compound  space group  case  theory  remark  result
HfSTe  P3m1  nanosheet, 4L  DFT-r2SCAN  -  near-Fermi-level density of states (DOS, window half-width ≈ 0.2 eV) 0.148 states/eV per atom
IrCoNiSi6  P3m1  (11-20) surface plane, 5.8 Å slab  DFT-PBEsol  -  near-Fermi-level density of states (DOS, window half-width ≈ 0.2 eV) 0.429 states/eV per atom
ordered HfTe0.5Se1.5  P-3m1  nanosheet, 1 ML  PBE+D3(BJ)  doubtful  near-Fermi-level density of states (DOS, window half-width ≈ 0.2 eV) 0.100 states/eV per atom
NbSe2  P63/mmc  sheet, 4 layers  PBE+D3(BJ)  -  near-Fermi-level density of states (DOS, window half-width ≈ 0.2 eV) 0.903 states/eV per atom
CeAsS  P4/nmm  (100) surface plane, 3.9 Å slab  DFT-r2SCAN  -  near-Fermi-level density of states (DOS, window half-width ≈ 0.2 eV) 0.455 states/eV per atom; spin polarization near E_F 83.28 %; maximum atom-resolved spin moment 0.862 μ_B
PdNiAu2  P4/mmm  -  RPBE  -  near-Fermi-level density of states (DOS, window half-width ≈ 0.2 eV) 1.173 states/eV per atom; avg. Fermi velocity v_F 2.752 10⁵ m/s; spin polarization near E_F -63.17 %; maximum atom-resolved spin moment 0.485 μ_B
ordered Si1.5Ge0.5C  Imm2  -  DFT (LDA)  -  near-Fermi-level density of states (DOS, window half-width ≈ 0.2 eV) 0.137 states/eV per atom
LaNi2Si2  -  slab cut parallel to the (100) plane, about 8 Å thick, orientation given in the ordered crystal's axes, with strontium in place of the outermost lanthanum  DFT-PBE  doubtful  near-Fermi-level density of states (DOS, window half-width ≈ 0.2 eV) 0.621 states/eV per atom
ReWS4  Pm  nanosheet, 2L  PBE+D3(BJ)  -  near-Fermi-level density of states (DOS, window half-width ≈ 0.2 eV) 0.465 states/eV per atom
AlB2-type CaGa2  P6/mmm  (11-20) surface, 6.5 Å film  DFT-r2SCAN  -  near-Fermi-level density of states (DOS, window half-width ≈ 0.2 eV) 0.966 states/eV per atom
orthorhombic platinum monogermanide  -  (010) surface plane, 3.7 Å slab  DFT-PBEsol  -  near-Fermi-level density of states (DOS, window half-width ≈ 0.2 eV) 0.304 states/eV per atom
ordered Ga0.5Al0.5Bi  P3m1  -  WC  doubtful  near-Fermi-level density of states (DOS, window half-width ≈ 0.2 eV) 0.043 states/eV per atom